Computed values

Q: What does r2SCAN + spin-orbit coupling give for CrRuRh4 in C2/m?
A: The μ_orb of Cr (spins ∥ [301]) is 0.010 μB, the μ_orb of Ru (spins ∥ [301]) is 0.020 μB, the μ_orb of Cr (spins ∥ c) is 0.009 μB and the μ_orb of Ru (spins ∥ c) is 0.017 μB.

Task: estimate the r2SCAN + spin-orbit coupling result for Sr2FeSbO6 in I4/m.
Answer: μ_orb of Fe (spins ∥ c) 0.015 μB and Fe orbital moment for magnetization along the a axis 0.015 μB

Q: What does r2SCAN + spin-orbit coupling give for MgMnN2 in R-3m?
A: The orbital contribution to the Mn magnetic moment with spins oriented along [0.50 1 0.20] is -0.010 μB and the orbital contribution to the Mn magnetic moment with spins oriented along [0.50 1 −0.15] is -0.009 μB.

Q: What does r2SCAN + spin-orbit coupling give for MnPt3 in I4/mmm?
A: The μ_orb of Mn (spins ∥ c) is 0.029 μB and the Mn orbital moment for magnetization along the a axis is 0.037 μB.

Q: What does r2SCAN + spin-orbit coupling give for FePd8Al2 in C2/m?
A: The orbital contribution to the Fe magnetic moment with spins oriented along [0.31 0 1] is 0.067 μB and the orbital moment μ_L of Fe for b-axis magnetisation is 0.060 μB.

Task: estimate the r2SCAN + spin-orbit coupling result for Hf2TiFe3 in P4/mmm.
Answer: μ_orb of Hf (spins ∥ c) -0.010 μB, Hf orbital moment for magnetization along the a axis -0.010 μB and Ti orbital moment for magnetization along the a axis -0.017 μB

Task: estimate the r2SCAN + spin-orbit coupling result for YScNi10 in Pmmm.
Answer: Y orbital moment for magnetization along the a axis -0.004 μB and orbital moment μ_L of Y for b-axis magnetisation -0.004 μB

Q: What does r2SCAN + spin-orbit coupling give for RbMgVCl6 in C2?
A: The orbital contribution to the V magnetic moment with spins oriented along [−0.17 0 1] is -0.035 μB.

Q: What does r2SCAN + spin-orbit coupling give for Y2CoIr4Si3 in P-4m2?
A: The μ_orb of Y (spins ∥ c) is -0.021 μB and the Y orbital moment for magnetization along the a axis is -0.005 μB.

Q: What does r2SCAN + spin-orbit coupling give for Ca2LaCo4Ga2 in C2/m?
A: The orbital contribution to the La magnetic moment with spins oriented along [1 0 −0.96] is 0.000 μB, the orbital contribution to the Ga magnetic moment with spins oriented along [1 0 −0.96] is -0.003 μB, the orbital moment μ_L of La for b-axis magnetisation is -0.022 μB and the orbital moment μ_L of Ga for b-axis magnetisation is 0.006 μB.

Q: What does r2SCAN + spin-orbit coupling give for YCo5Ga7 in Imm2?
A: The orbital moment μ_L of Y for b-axis magnetisation is -0.010 μB and the μ_orb of Y (spins ∥ c) is -0.006 μB.

Task: estimate the r2SCAN + spin-orbit coupling result for NbMn3B2 in P6/mmm.
Answer: μ_orb of Mn (spins ∥ c) 0.016 μB, Nb orbital moment for magnetization along the a axis -0.014 μB and Mn orbital moment for magnetization along the a axis 0.016 μB

Task: estimate the r2SCAN + spin-orbit coupling result for MnSc2S4 in C2/m.
Answer: orbital moment μ_L of Mn for b-axis magnetisation 0.005 μB and orbital contribution to the Mn magnetic moment with spins oriented along [−0.03 0 1] 0.005 μB

Q: What does r2SCAN + spin-orbit coupling give for BaFeIrAs2 in I-4m2?
A: The μ_orb of Fe (spins ∥ c) is -0.008 μB and the μ_orb of Fe (spins ∥ [110]) is 0.096 μB.

Q: What does r2SCAN + spin-orbit coupling give for Cr2CoPd9 in P4/mmm?
A: The μ_orb of Cr (spins ∥ c) is 0.017 μB, the μ_orb of Co (spins ∥ c) is 0.099 μB, the Cr orbital moment for magnetization along the a axis is 0.018 μB and the Co orbital moment for magnetization along the a axis is 0.098 μB.

Task: estimate the r2SCAN + spin-orbit coupling result for Ni14PtAl in Amm2.
Answer: μ_orb of Al (spins ∥ c) -0.003 μB and Al orbital moment for magnetization along the a axis 0.000 μB

Q: What does r2SCAN + spin-orbit coupling give for LiMnFeF6 in P321?
A: The μ_orb of Fe (spins ∥ c) is 0.017 μB and the Fe orbital moment for magnetization along the a axis is 0.016 μB.

Q: What does r2SCAN + spin-orbit coupling give for LaFeSiN in P4/nmm?
A: The μ_orb of Fe (spins ∥ c) is 0.061 μB, the μ_orb of Si (spins ∥ c) is -0.003 μB, the Fe orbital moment for magnetization along the a axis is 0.048 μB and the Si orbital moment for magnetization along the a axis is -0.001 μB.

Q: What does r2SCAN + spin-orbit coupling give for WMnRh2 in P4/mmm?
A: The μ_orb of W (spins ∥ c) is -0.079 μB, the μ_orb of Mn (spins ∥ c) is 0.006 μB, the W orbital moment for magnetization along the a axis is -0.055 μB and the Mn orbital moment for magnetization along the a axis is 0.009 μB.

Q: What does r2SCAN + spin-orbit coupling give for Ta2Ni3Si in P63/mmc?
A: The μ_orb of Si (spins ∥ c) is 0.002 μB and the Si orbital moment for magnetization along the a axis is 0.000 μB.

Task: estimate the r2SCAN + spin-orbit coupling result for V2CrIrN in P4/mmm.
Answer: μ_orb of V (spins ∥ c) -0.001 μB, μ_orb of Cr (spins ∥ c) 0.054 μB, μ_orb of Ir (spins ∥ c) 0.013 μB and Ir orbital moment for magnetization along the a axis 0.016 μB

Q: What does r2SCAN + spin-orbit coupling give for Ca5MnBr12 in C2/m?
A: The orbital contribution to the Mn magnetic moment with spins oriented along [−0.35 0 1] is 0.013 μB and the orbital contribution to the Mn magnetic moment with spins oriented along [1 0 0.01] is 0.012 μB.

Q: What does r2SCAN + spin-orbit coupling give for Y2Cr2Ge2C in C2/m?
A: The orbital moment μ_L of Cr for b-axis magnetisation is -0.015 μB.

Task: estimate the r2SCAN + spin-orbit coupling result for Ti5TaCo4 in P4/mmm.
Answer: μ_orb of Ta (spins ∥ c) -0.007 μB